Compound  Case  Method  Remark  Result
clean SnO2(110) (rutile)  top Sn atom (originally bonded to 5 O), 1.29 nm² surface cell  r²SCAN+rVV10  sensitive to the slab's thickness  Bader net atomic charge (NAC) of Sn 2.53 e; shortest Sn–surface bond length 1.98 Å
(001) SnF4  top Sn atom (originally bonded to 6 F) carrying 3 hfac (the surface has 3 F fewer), 1.65 nm² surface cell  r²SCAN+rVV10  a state may be metastable; crowded by its periodic images  Bader net atomic charge (NAC) of Sn 2.69 e; total net charge on the ligands (Bader) -1.82 e; outward relaxation of the Sn atom 3.72 Å; shortest Sn–surface bond length 2.06 Å; number of remaining Sn–surface bonds 1